Computed values

DFT (r2SCAN) run on tetragonal BeHg₃S₄ (I4̄2m) finished: electron effective mass m* = 0.11 m_0